Computed values

| Formula | Case | Method | Shortest bond from adsorbate N to surface Cu [Å] |
|---|---|---|---|
| MeNH2 adsorbed on bare Cu(111) | coverage 1.14 per nm², intact | rev-vdW-DF2 | 2.11 |